Computed values

Task: estimate the transition-state theory on rev-vdW-DF2//r2SCAN+rVV10 result for the reaction Y-O-H* + Ti(OMe)4 → Y-O-Ti(OMe)3* + MeOH (next cycle's ligand exchange; following O-H* + YCp3 → O-Y(C5H5)2* + CpH and then O-Y(C5H5)2* + H2O → O-Y(C5H5)(OH)* + CpH and then O-Y(C5H5)(OH)* + H2O → O-Y(OH)2* + CpH; the grafted Y is bonded to three O and one OH of the surface) on α-cristobalite SiO₂(101) with a single-silanol surface concentration of 4.9 × 10¹⁴ cm⁻² (simulation cell of area 1.63 nm²) (remark: r2SCAN+rVV10 missed its lab check on barriers; a surface group had already gained or lost an atom, unlike in the equation; the products lie above the transition state; the reference surface relaxed to a lower form; the starting fragment isn't quite the equation's).
Answer: log10 of the rate constant of crossing the barrier in s⁻¹ (from the adsorbed state, 100 °C) 2.8, log10 of the rate constant of crossing the barrier in s⁻¹ (from the adsorbed state, 200 °C) 4.9, log10 of the rate constant of crossing the barrier in s⁻¹ (from the adsorbed state, 300 °C) 6.2 and log10 of the rate constant of crossing the barrier in s⁻¹ (from the adsorbed state, 400 °C) 7.2

Task: estimate the HSE06 ΔSCF on r2SCAN+rVV10 geometries result for an F atom (bonded to Hf of the surface) of reacted ClF3 (split into ClF2 (on O) and F (on Hf)) on fluorinated m-HfO₂(001) with 7.6 bridging F/nm² (0.95 nm⁻² coverage) (remark: not checked against measurements; one of several forms of this termination; the surface is metastable, as it has a lower form; other products may be lower).
Answer: core-level F 1s binding-energy shift (relative to F bonded to Cl in gaseous ClF3, a mean over 3 such atoms) -3.28 eV